{"formula": "tetragonal BaBiCaH", "sg": "P4/nmm, #129", "xc": "r2SCAN+rVV10", "m* of holes parallel to the (001) plane [m_e]": 1.0, "hole effective mass along c [m_e]": 3.0}